DFT results

formula & symmetry & theory & remark & formation enthalpy [eV/atom] \\
\hline
SeSn$_4$Te$_4$Zn & I4mm & r2SCAN & - & -0.25 \\
Pb3PtS7Te & R3m & r2SCAN & - & -0.25 \\
Y2PdAg & P4/mmm & revTPSS & - & -0.56 \\
MnO$_6$Pt$_3$ & Cmmm & r2SCAN & not the ground state & -0.94 \\
CoNi$_2$Pt$_6$Zn$_3$ & C2/m & AM05 & doubtful: it includes the strain energy of another functional's geometry & -0.36 \\
MoPd$_3$ & P6$_3$/mmc & PET-OMat-S (machine-learned potential) & - & -0.02 \\
KLi$_2$P & R-3m & RPA@r2SCAN & doubtful: it includes the strain energy of another functional's geometry & -0.66 \\
Ta2ZrWC2 & P3m1 & HSE06 & doubtful: it includes the strain energy of another functional's geometry & -0.59 \\
MoWFe6Si4 & I4/mmm & SCAN & doubtful: it includes the strain energy of another functional's geometry & -0.25 \\
Cl$_6$MgTlY & P312 & PBEsol & - & -1.92 \\
InS$_3$Sc & P2$_1$/m & rev-vdW-DF2 & - & -1.31 \\
AlAs$_5$GaIn$_3$ & Imm2 & PET-OMAD-S (machine-learned potential) & - & -0.25 \\